## Ni$_4$AlGe$_3$ in No. 8
DFT-r2SCAN results
lightness (L*): 77
redness (a*): 1
CIELAB b* (+ yellow, − blue): 8
chroma C*: 8

## Rb2FeCl4 in I4/mmm
r²SCAN+U+rVV10 results
mean atomic volume: 28 Å^3/atom

## YRh$_2$Ir$_3$ in No. 191, 193Ir Mössbauer effect
DFT-r2SCAN results
Ir Mössbauer shift δ (w.r.t. Ir metal): 1.21 mm/s

## AgMn2InS4 in I-42m
DFT-r2SCAN results
maximum integrated spin magnetization within an atomic sphere: 4.15 μ_B
average spin splitting within 1 eV below the valence band maximum: 0.028 eV
mean spin-splitting energy over the first 1 eV of the unoccupied bands: 0.004 eV
energy change from the most favourable altermagnetic order to the most favourable competing order: 6.2 meV per magnetic atom

## C15 ThIr$_2$
DFT-r2SCAN results
single-crystal elastic constant C11: 293 GPa
single-crystal elastic constant C12: 179 GPa
single-crystal elastic constant C44: 99.2 GPa

## Ca$_3$Fe$_2$Hf$_2$SiO$_{12}$ in No. 142
r²SCAN+U results
E$_f$: -3.2 eV atom⁻¹

## C$_3$H$_5$N$_7$O$_7$ in No. 7
r²SCAN+rVV10 results
m$_h$ at 6° to [001]: 10 m₀
hole effective mass along the b axis: 22 m₀
effective hole mass along a direction tilted 6° from the normal to the b–c plane: 25 m₀

## HfTiC in No. 59
DFT-r2SCAN results
single-crystal elastic constant C44: 86.1 GPa
single-crystal elastic constant C55: 79.3 GPa
single-crystal elastic constant C66: 123 GPa

## Nd$_3$Au$_6$Sn$_5$ in No. 59
DFT-r2SCAN results
Nd 5d orbital occupancy per atom: 2.3
band center ε_5d − E$_F$ of occupied Nd states: -2.51 eV
Au 5d orbital occupancy per atom: 9.6
band center ε_5d − E$_F$ of occupied Au states: -5.04 eV
Sn 5s orbital occupancy per atom: 1.5
band center ε_5s − E$_F$ of occupied Sn states: -7.72 eV

## Y$_2$NiSn in No. 11
DFT-r2SCAN results
single-crystal elastic constant C11: 140 GPa
single-crystal elastic constant C12: 51.0 GPa
single-crystal elastic constant C13: 34.4 GPa
single-crystal elastic constant C22: 111 GPa
single-crystal elastic constant C23: 77.0 GPa
single-crystal elastic constant C33: 102 GPa

## MgHfZr$_6$ in No. 123
DFT-r2SCAN results
mean atomic volume: 23 Å^3/atom

## Ba$_2$MgPt$_2$In$_3$ in No. 8
DFT-r2SCAN results
interband part of Im ε(ω) at a photon energy of 3 eV: 12
interband part of Im ε(ω) at a photon energy of 5 eV: 4.3